DFT results

PtY₂S (R3̄m)
functional: r2SCAN
interband ε2 at 3 eV: 4.6
interband ε2 at 5 eV: 9.7

Pb₃Y (Pm3̄m)
functional: r2SCAN
interband ε2 at 3 eV: 11
interband ε2 at 5 eV: 7.3

Cu₃PdLa₂ (Fmmm)
functional: r2SCAN
interband ε2 at 0.5 eV: 42
interband ε2 at 0.75 eV: 43
interband ε2 at 1 eV: 43
interband ε2 at 1.25 eV: 34
interband ε2 at 1.5 eV: 18
interband ε2 at 2 eV: 7.5

Tb₃Se₄ (I4̄3d)
functional: r2SCAN
interband ε2 at 0.5 eV: 14
interband ε2 at 0.75 eV: 3.3
interband ε2 at 1 eV: 7.5
interband ε2 at 1.25 eV: 5.4
interband ε2 at 1.5 eV: 2.3
interband ε2 at 2 eV: 3.4

Hf₄C₂BiSb (P6̄m2)
functional: r2SCAN
interband ε2 at 0.5 eV: 45
interband ε2 at 0.75 eV: 36
interband ε2 at 1 eV: 26
interband ε2 at 1.25 eV: 24
interband ε2 at 1.5 eV: 22
interband ε2 at 2 eV: 16

Ir₃RhY₄ (P4/mmm)
functional: r2SCAN
interband ε2 at 3 eV: 8.1
interband ε2 at 5 eV: 13

Ti5Si2Bi2 (Cmce)
functional: r2SCAN
interband ε2 at 0.5 eV: 67
interband ε2 at 0.75 eV: 54
interband ε2 at 1 eV: 36
interband ε2 at 1.25 eV: 27
interband ε2 at 1.5 eV: 22
interband ε2 at 2 eV: 16

BaCuSb2 (Cmcm)
functional: r2SCAN+rVV10
interband ε2 at 3 eV: 12
interband ε2 at 5 eV: 7.5